## AsC2SnTa4 in P-6m2, hexagonal, neutral tin on the arsenic site (SnAs), calculated in a cell of 32 atoms
DFT-r2SCAN results
mean outward displacement of first-shell atoms from the defect site: 0.100 angstrom
maximum host-atom displacement: 0.104 angstrom

## Al3Mo2V2 in R-3m, rhombohedral, neutral molybdenum vacancy (Vac_{Mo}), calculated in a cell of 28 atoms
DFT-r2SCAN results
remark: doubtful: the result may have an error that comes from the set-up or the analysis
mean outward displacement of first-shell atoms from the defect site: -0.017 angstrom

## GaPd4SnZn2 in P4/mmm, tetragonal, neutral gallium on the zinc site (GaZn) (14-fold site), calculated in a cell of 32 atoms
DFT-r2SCAN results
mean outward displacement of first-shell atoms from the defect site: -0.006 angstrom
maximum host-atom displacement: 0.058 angstrom

## AlB2N3 in Pm, monoclinic, neutral aluminum vacancy (VAl) (site 2 of 2), calculated in a cell of 48 atoms
DFT-r2SCAN results
mean outward displacement of first-shell atoms from the defect site: 0.149 angstrom
maximum host-atom displacement: 0.591 angstrom